Calculated properties

Compound & Symmetry & Case & Method & Remark & Formation energy [eV] \\
\hline
Pd12CuSn3 & P4/mmm & neutral Cu-on-Sn antisite (site 2 of 2), 32-atom cell, from the pure elements & DFT (r2SCAN) & - & 1.8 \\
tetragonal barium copper phosphide BaCu$_{2}$P$_{2}$ & P4/nmm, #129 & neutral H at an interstitial site (H$_{\mathrm{i}}$), pure-element reservoirs, 30-atom supercell & PET-OMat-S (machine-learned potential) & - & 0.1 \\
rhombohedral Cd2 S6 Se1 Zn5 & R3m, #160 & neutral Zn monovacancy (VZn) (site 2 of 5), pure-element reservoirs, 42-atom supercell & DFT (r2SCAN) & - & 4.4 \\
YPdSn & P31m & neutral Sn vacancy, 27-atom cell, from the pure elements & optB88-vdW & doubtful: it includes the strain energy of another functional's geometry & 2.3 \\
Sc6Sb2As3Te & C2/m & neutral Sc interstitial, 36-atom cell, from the pure elements & DFT (r2SCAN) & - & 3.3 \\
BaNi3Zn2 & P6/mmm & neutral Ni-on-Zn antisite, 36-atom cell, from the pure elements & PET-OMat-S (machine-learned potential) & - & 0.6 \\
orthorhombic ordered In$_{0.75}$Al$_{0.25}$N & Pmn2$_{1}$, #31 & neutral In-on-Al antisite (InAl), pure-element reservoirs, 32-atom supercell & r2SCAN+D3(BJ)-ATM & - & 2.6 \\
Sc4Pt2AgCu & R-3m & neutral Sc-on-Pt antisite, 32-atom cell, from the pure elements & r2SCAN+SOC & doubtful: it includes the strain energy of another functional's geometry & 3.6 \\
rhombohedral C4 N1 Ti4 W1 & R$\bar{3}$m, #166 & neutral W monovacancy (VW), pure-element reservoirs, 40-atom supercell & DFT (r2SCAN) & - & 3.7 \\
tetragonal ScZr$_{3}$Sn$_{2}$ intermetallic & P$\bar{4}$m2, #115 & neutral C at an interstitial site (C$_{\mathrm{i}}$), pure-element reservoirs, 24-atom supercell & r2SCAN+SOC & - & -1.0 \\
tetragonal Rh$_{2}$CoAl$_{4}$ intermetallic & P4/mmm, #123 & neutral Al monovacancy (VAl), pure-element reservoirs, 28-atom supercell & hybrid DFT (HSE06) & doubtful: it includes the strain energy of another functional's geometry & 2.5 \\
cubic Y$_{2}$PdGa intermetallic & Fm$\bar{3}$m, #225 & neutral Pd monovacancy (VPd), pure-element reservoirs, 32-atom supercell & hybrid DFT (HSE06) & doubtful: it includes the strain energy of another functional's geometry & 2.1 \\
Ga2AlN2P & P63mc & neutral N vacancy (next to 1 Al and 3 Ga), 36-atom cell, from the pure elements & DFT (r2SCAN) & - & 4.0 \\
orthorhombic yttrium gold silicide Y$_{3}$Au$_{4}$Si$_{4}$ & Immm, #71 & neutral Si-on-Au antisite (SiAu) (4-fold site), pure-element reservoirs, 33-atom supercell & DFT (r2SCAN) & - & 1.1 \\
monoclinic yttrium scandium aluminum nitride YSc$_{4}$AlN$_{6}$ & Pm, #6 & neutral Y-on-Sc antisite (YSc) (site 1 of 4), pure-element reservoirs, 24-atom supercell & DFT-PBEsol & - & 1.3 \\
hexagonal Pt$_{3}$Pd$_{3}$Zn intermetallic & P6$_{3}$/m, #176 & neutral O at an interstitial site (O$_{\mathrm{i}}$), pure-element reservoirs, 28-atom supercell & hybrid DFT (HSE06) & doubtful: it includes the strain energy of another functional's geometry & 1.3 \\